transition-state theory on optB88-vdW//r2SCAN+rVV10 gives the reaction [C2H3O2]* + Ru(C6H6)(chd) → [C2H3O2]Ru(C6H6)* + chd (Ru(C6H6)(chd) = (benzene)(1,3-cyclohexadiene)ruthenium) at a full inhibitor layer of acetic acid (bound by AcOH + OH* → C2H3O2* + H2O; 3.4 per nm²), less one molecule per cell, on amorphous SiO2 with 4.1 OH per nm² (1.45 nm² cell, gas at 10 Pa) (remark: not checked against measurements; from a constrained structure, not a true saddle; one patch of a glass that a learned potential made; other bonds change too; the constraint may raise the top; the slab has a lower form; the true top may be higher; with estimated vibrations) a log10 of the site-normalised net rate (s⁻¹) at 150 °C, parallel reactions not considered of -25.7, a log10 of the site-normalised net rate (s⁻¹) at 250 °C, parallel reactions not considered of -21.1 and a log10 of the site-normalised net rate (s⁻¹) at 350 °C, parallel reactions not considered of -17.9.
HSE06 on r2SCAN geometries predicts that an O atom (bonded to 1 Ga and 2 Zn at 1.79 to 1.95 Å) in amorphous InGaZnO4 (cooled at 3 K/ps) (defect-free, quenched sample 5) (remark: such values missed their lab check; a learned potential made the glass) has a ¹⁷O C_Q of 4.93 MHz.